DFT results

When the tungsten-strontium pair (W_Hf–Sr_Hf) in ordered Hf₀.₅Zr₀.₅O₂ in Pc, no. 7 (polar orthorhombic phase, Hf and Zr in alternate (001) planes, charge -2, spin 1, about C1 symmetry, nucleus: W with 7 O at 2.00 to 2.20 Å, part of the defect and with the most spin) is calculated with DD-PBE0 on HSE06 geometries, the net spin on the atom (in its Voronoi cell) is 1.489 electrons. When a Ga atom (bonded to 5 O; 2.60 Å from the defect) at an O vacancy (charge +2; the missing O was bonded to 1 In and 3 Ga; nearest metals In at 2.0 Å, Ga at 2.3 Å, Ga at 2.3 Å, Ga at 2.6 Å and Ga at 3.4 Å) in amorphous 1:2:1 indium-gallium-zinc oxide is calculated with LAK on r2SCAN geometries (remark: such values missed their lab check; a learned potential made the glass; includes a lasting rearrangement of the glass), the quadrupole coupling C_Q of ⁷¹Ga is 19.2 MHz. When substitutional palladium on the zirconium site in monoclinic zirconia (charge -3, spin 1/2, about C1 symmetry, nucleus: O with 4 Zr at 2.10 to 2.31 Å, 4.59 Å from the atom with the most spin) is calculated with DD-PBE0 on HSE06 geometries, the isotropic ¹⁷O hyperfine coupling a is -2.97 MHz, the axial ¹⁷O hyperfine coupling b (A∥ = a + 2b) is -0.81 MHz, the quadrupole coupling eQVzz/h of ¹⁷O is -0.75 MHz and the net spin on the atom (in its Voronoi cell) is 0.005 electrons. When an In atom (bonded to 5 O and 1 H; to 6 O without the defect; 2.31 Å from the defect) at an O vacancy holding one H (charge +1; as H on metal; the missing O was bonded to 3 In and 1 Ga; nearest metals Ga at 1.9 Å, In at 2.1 Å, In at 2.3 Å, In at 2.7 Å and In at 3.6 Å) in amorphous indium-gallium oxide (1:2 In:Ga) is calculated with r²SCAN (remark: not checked against measurements; a learned potential made the glass; without the cell's charged background, about 0.2 eV higher per unit of positive charge; with the core hole its sign may differ), the initial-state In 1s binding-energy shift (relative to its element's mean in the defect-free film) is 0.17 eV and the initial-state In 1s binding-energy shift (relative to the same atom without the defect) is 0.17 eV. We ran HSE06-D3(BJ) on r2SCAN+rVV10 geometries on a bilayer of H-WSeTe (Se-W-Te from the bottom) in AbA AbA stacking (sites lettered from the bottom, anions in capitals) (remark: not checked against measurements; sensitive to the layer spacing, which this method didn't relax) and found that its energy relative to AbA BcB stacking is 167.06 meV per unit cell. We ran LAK on r2SCAN geometries on an O atom (bonded to 3 In and 1 Zn; 3.98 Å from the defect) (the higher in coupling of 2 such) at interstitial H (charge +1; as a hydroxyl; nearest metals In at 2.6 Å, In at 2.7 Å, In at 2.7 Å, In at 2.8 Å and In at 2.8 Å) in amorphous In-Zn oxide (In:Zn = 5:1) (remark: such values missed their lab check; a learned potential made the glass) and found that its quadrupole coupling C_Q of ¹⁷O is 3.86 MHz. We ran PBEsol ΔSCF on r2SCAN geometries on La on Zr's site next to P on Si's site in ZrSiO4 in I41/amd (charge 0, atom: O with 1 P at 1.55 Å and 2 Zr at 2.22 to 2.31 Å, 1.5 Å from the defect) (remark: such values missed their lab check) and found that its core-level O 1s binding-energy shift (relative to the perfect crystal) is 0.99 eV. We ran LAK on r2SCAN geometries on an O atom (bonded to 3 In and 1 Zn; 3.46 Å from the defect) at interstitial H (charge +1; as a hydroxyl; nearest metals Zn at 2.3 Å, In at 2.6 Å, In at 2.7 Å, In at 2.7 Å and In at 2.8 Å) in amorphous indium-zinc oxide (2:1 In:Zn) (remark: such values missed their lab check; a learned potential made the glass; the structure isn't a minimum in HSE06; the sign means little, as η is near 1) and found that its quadrupole coupling C_Q of ¹⁷O is -1.42 MHz. When α-PbO₂-type TiO₂ with 3 Sb and 1 Li both substituting for Ti per 16 formula units (lowest in energy of the arrangements tried, cell shape and volume relaxed) is calculated with LDA (remark: the same calculation in r2SCAN+rVV10 missed its lab check; the rutile cell can't hold a distortion that may lower it; these methods wrongly put other TiO2 phases below rutile; the α-PbO2-type cell's phonons weren't tested), the energy relative to the rutile phase is -2.6 meV per formula unit. When the band of the antisymmetric Si-N stretch of NH bonded to two Si (one mode per cell) at the reacting site after the step N-H* + SiHCl3 → N-SiHCl2* + HCl on NH₂/NH-terminated β-Si₃N₄(0001) (6.0 NH₂ nm⁻², 6.0 NH nm⁻²) (A_cell = 1.5 nm²) is calculated with r2SCAN+rVV10 (remark: not checked against measurements; the product may have lower forms), the infrared intensity (per cell, field normal to the surface) is 84 km/mol. When Ag on In's site in zinc-blende InP in F-43m (net spin 2 μB at charge 0 and 1 μB at charge -1) is calculated with HSE06, the mass-weighted displacement ΔQ between the charge states (0/-1) is 2.28 amu^½ Å and the largest displacement of an atom between the charge states (0/-1) is 0.07 Å. When an O vacancy with added 2 H near the interface of amorphous HfO2 on amorphous InGa3Zn2O8 (1.4 Å into the amorphous InGa3Zn2O8 from interface 1) is calculated with r²SCAN (remark: one site in one model; includes a wider rearrangement of the stack; a lower structure may be missing; the passivant doesn't stay bonded at the defect; not checked against measurements), the passivation reaction energy (negative if exothermic) exchanging atoms with H2 molecules (Fermi level at mid-gap of amorphous InGa3Zn2O8) is -2.92 eV. We ran harmonic transition-state theory on optB88-vdW//rev-vdW-DF2 on the fragmentation of surface-bound SiH₃N(CH₃)₂ into N(CH₃)₂ and SiH₃ adsorbates on Si-terminated TaSi₂(101̄2) after preadsorption of 6.5 × 10¹⁴ I atoms/cm² (lateral cell area: 1.53 nm²) (remark: the same calculation in rev-vdW-DF2 missed its lab check on clean surfaces' barriers; the surface itself rearranges; an adsorbed state may be short-lived; it may split as it lands; the layer rearranges into a higher form than its reference, and a lower one may exist; the search may have missed a lower arrangement of the layer; may be too fast, as any rise to the separated fragments isn't counted) and found that its log10 of the forward rate constant in s⁻¹ (200 °C) is -24.4, its log10 of the forward rate constant in s⁻¹ (300 °C) is -18.5 and its log10 of the forward rate constant in s⁻¹ (400 °C) is -14.4. When the vacancy-zirconium pair (V_Ga–Zr_Ga) in monoclinic gallium oxide (charge-state-specific ground-state geometry) is calculated with HSE06 (remark: not checked against measurements), the relaxation volume (charge 0) is 4.9 Å³. When the loss of one H atom from adsorbed HCOOH to the Pt(111) surface, leaving HCOO* and H* is calculated with harmonic transition-state theory on r2SCAN+rVV10//rev-vdW-DF2 (remark: the same calculation in rev-vdW-DF2 missed its lab check on barriers), the log10 of the forward rate constant in s⁻¹ (200 °C) is 8.4, the log10 of the forward rate constant in s⁻¹ (300 °C) is 9.2, the log10 of the forward rate constant in s⁻¹ (400 °C) is 9.7, the log10 of the backward rate constant in s⁻¹ (300 °C, per site at unit coverages) is 6.3 and the log10 of the reaction probability per collision from the gas (300 °C) is -0.5. We ran RPBE on r2SCAN geometries on interstitial Zn in ZrB2 in P6/mmm (remark: not checked against measurements; may not be converged with the cell's size; it pushes an atom of B off its site) and found that its solution energy (against bulk Zn) is 7.45 eV. We ran PBEsol on zinc blende ZnO with Ca on 41.7% of the cation sites (stress-free, one quasi-random Zn28Ca20O48 cell) (remark: not checked against measurements) and found that its lattice constant a is 4.787 Å. When Si(CH₃)₃(OC(CH₃)(CHC(CH₃)(O)))* → Si(CH₃)₂(OC(CH₃)(CHC(CH₃)(O)))* + CH₃* on the Co(0001) surface is calculated with rev-vdW-DF2 (remark: not checked against measurements), the reaction energy (each species adsorbed separately) is -0.20 eV. When an O vacancy near the SiO₂/Si(001) interface (model 2) (at a depth of 5.2 Å in amorphous SiO₂ from interface 1) is calculated with HSE06 (remark: one site in one model; a metastable level; this method missed its lab check), the transition level above valence band of Si (+2/+1) is 0.50 eV. We ran HSE06 on substitutional tin (Sn_In) with additional fluorine near the a-HfO₂/a-In₂O₃ heterointerface (at a depth of 3.0 Å in amorphous In₂O₃ from interface 1) (remark: one site in one model; includes a wider rearrangement of the stack; not checked against measurements) and found that its binding energy (positive if bound) relative to a free F atom (charge +2 before and after) is 3.14 eV, its binding energy (positive if bound) relative to a free F atom (Fermi level at the VBM of amorphous In2O3) is 1.13 eV and its binding energy (positive if bound) relative to a free F atom (Fermi level at mid-gap of amorphous In2O3) is 2.15 eV. When the vacancy-lithium pair (V_Zn–Li_Zn) in zinc-blende ZnSe (charge -1, atom: Se with 1 Se at 2.43 Å and 2 Zn at 2.49 Å, 1.9 Å from the defect) is calculated with r2SCAN ΔSCF (remark: such values missed their lab check, which had only other elements), the initial-state part of the Se 3d shift (relative to the perfect crystal) is 0.42 eV. We ran ωB97M-V/SMD//B3LYP-D4 on the oxidation of the Si-Ge bond of Si(OH)₃-GeH₃, a molecular model of SiGe, by CH₃C(O)OOH with HF in aqueous solution (1 mol dm⁻³ preassociated etchant, 3 further water molecules treated explicitly, oxidation in more than one elementary step) (remark: this method missed its lab check; ωB97M-V's barriers for Ge and SiGe are far above those from measured etch rates) and found that its gas-phase electronic part of the Gibbs energy barrier at 25 °C is 40.2 kJ/mol, its continuum solvation part of the Gibbs energy barrier at 25 °C is -19.4 kJ/mol, its zero-point part of the Gibbs energy barrier at 25 °C is 8.6 kJ/mol, its thermal enthalpy part of the Gibbs energy barrier at 25 °C is -2.5 kJ/mol and its entropic (-TΔS) part of the Gibbs energy barrier at 25 °C is 58.6 kJ/mol. When a freestanding (111) film of cubic-phase CeO₂ (fluorite, space group Fm-3m) with a thickness of 5 cation layers (HF coverage of 3 per 51 Å² on each side) is calculated with r2SCAN+rVV10 (remark: not checked against measurements), the mean bond length of F bound to 1 cation (at the surface) is 2.14 Å, the mean Bader charge of F bound to 1 cation (at the surface) is -0.70 e, the mean bond length of F bound to 3 cations (at the surface) is 2.41 Å, the mean Bader charge of F bound to 3 cations (at the surface) is -0.76 e, the mean bond length of O bound to 3 cations (at the surface) is 2.25 Å and the mean Bader charge of O bound to 3 cations (at the surface) is -1.12 e. When an N vacancy near the interface of SiO2 on Si3N4 (model 2) (distance to interface 2 = 6.3 Å, in a-Si₃N₄, Si coordination number 3) is calculated with HISS (remark: one site in one model; shallow levels aren't counted; its rebonding leaves an atom further out short of a bond; the defect moves or rebonds away from this site), the stable charge with the Fermi level at the VBM of amorphous Si3N4 is 3 e and the stable charge with the Fermi level at the CBM of amorphous Si3N4 is -3 e.